Calculated properties

We ran DFT-r2SCAN on the Nb-Ti-Co compound NbTiCo₁₀ [R3̄] (remark: doubtful: it includes the strain energy of another functional's geometry) and found that its formation energy is 0.03 eV atom⁻¹.

When the Ti-Ru-Ni-Al compound Ti₂RuNi₂Al₅ [P4/mmm] is calculated with DFT-PBEsol, the formation energy is -0.56 eV atom⁻¹.

When aluminum molybdenum oxide (Al₆MoO₁₂) [R3̄] is calculated with DFT (LDA) (remark: doubtful: it includes the strain energy of another functional's geometry), the formation energy is -3.12 eV atom⁻¹.

We ran DFT-HSE06 on Sn4P5 [C2/m] (remark: doubtful: it includes the strain energy of another functional's geometry) and found that its formation energy is 0.22 eV atom⁻¹.

We ran vdW-DF2 on silver copper chloride (Ag₃CuCl₈) [R3̄m] and found that its formation energy is -0.74 eV atom⁻¹.

When Mg₂AgO₆Br [R3] is calculated with SCAN (remark: doubtful: it includes the strain energy of another functional's geometry), the formation energy is -0.99 eV atom⁻¹.

We ran mBEEF on sodium nickel oxide (Na₃NiO₂) [P4₂/mnm] and found that its formation energy is -1.25 eV atom⁻¹.

When titanium phosphide (Ti₇P₃) [P6₃mc] is calculated with DFT-PBEsol, the formation energy is -1.01 eV atom⁻¹.

We ran WC on TaAsSe [P4/nmm] (remark: doubtful: it includes the strain energy of another functional's geometry) and found that its formation energy is -0.25 eV atom⁻¹.

When Mg2Sc2Pd3Pt9 [Cm] (Cm order with 33% unlike pairs) is calculated with DFT-r2SCAN, the formation energy is -0.83 eV atom⁻¹.

When HfTiSi2C4 [P3m1] is calculated with DFT-PBEsol, the formation energy is -0.10 eV atom⁻¹.

When lithium scandium palladium germanide (LiScPdGe) [P4̄3m] is calculated with DFT (LDA) (remark: doubtful: it includes the strain energy of another functional's geometry), the formation energy is -0.58 eV atom⁻¹.

We ran optB88-vdW on calcium thallium oxide (CaTlO₃) [Pm3̄m] and found that its formation energy is -1.28 eV atom⁻¹.

We ran SevenNet-l3i5 (machine-learned potential) on Ga₂BNP₂ [Cm] and found that its formation energy is -0.28 eV atom⁻¹.

We ran DFT-HSE06 on the Pd-Cu compound Pd₅Cu₃ [P6₃/mcm] and found that its formation energy is -0.04 eV atom⁻¹.

We ran PET-OMat-S (machine-learned potential) on the Ni-Cu compound Ni₂Cu₅ [R3̄m] and found that its formation energy is 0.01 eV atom⁻¹.

As measured, MgTiO3 (geikielite, R-3) has a formation enthalpy of -375.8 kcal/mol. When MgTiO₃ (magnesium metatitanate) [R32] (R32 site ordering, fraction of unlike pairs = 12%) is calculated with MACE-MPA-0 (machine-learned potential), the formation energy is -2.94 eV atom⁻¹.

We ran DFT-r2SCAN on Pd4In3Sn3 [Pm] and found that its formation energy is -0.42 eV atom⁻¹.

We ran DFT-r2SCAN on bismuth tin oxide (Bi₂SnO₅) [Cmc2₁] and found that its formation energy is -1.44 eV atom⁻¹.

When Ca₂Zn₂GeSn [P6̄m2] is calculated with DFT-r2SCAN, the formation energy is -0.57 eV atom⁻¹.

We ran N12 on RuPN [Cm] (remark: doubtful: it includes the strain energy of another functional's geometry) and found that its formation energy is -0.10 eV atom⁻¹.

We ran DFT-PBEsol on cobalt zirconium nickel silicide (CoZrNi₂Si₄) [Pmm2] and found that its formation energy is -0.53 eV atom⁻¹.

We ran OFR2 on enargite-type copper selenophosphate and found that its formation energy is -0.17 eV atom⁻¹.

When YCu₂GeP [I4mm] is calculated with OFR2 (remark: doubtful: it includes the strain energy of another functional's geometry), the formation energy is -0.59 eV atom⁻¹.

When the Co-Cu-Al compound Co₅CuAl₄ [P4/mmm] is calculated with DFT-r2SCAN, the formation energy is -0.36 eV atom⁻¹.

We ran DFT-r2SCAN on K2CdSiSe4 [I-42m] and found that its formation energy is -0.89 eV atom⁻¹.

We ran DFT (LDA) on Zn4SbP3Br4 [Cm] (remark: doubtful: it includes the strain energy of another functional's geometry) and found that its formation energy is -0.62 eV atom⁻¹.

When the Nb-Mn-Rh-Al compound NbMnRhAl [F4̄3m] is calculated with DFT-r2SCAN, the formation energy is -0.49 eV atom⁻¹.

We ran DFT-r2SCAN on ruthenium zirconium vanadium nitride (RuZrVN₂) [R3m] and found that its formation energy is -0.88 eV atom⁻¹.

When the Hf-Co-Cu compound Hf₂Co₂Cu [P4/mbm] is calculated with AM05, the formation energy is -0.27 eV atom⁻¹.

We ran DFT (LDA) on magnesium cadmium zinc oxide (MgCdZn₂O₄) [P3m1] and found that its formation energy is -1.75 eV atom⁻¹.

We ran DFT-r2SCAN on the Ti-Ag compound Ti₂Ag₃ [Cmcm] and found that its formation energy is 0.02 eV atom⁻¹.